SrCu2 (space group I41/amd) / r²SCAN / formation energy -0.03 eV per atom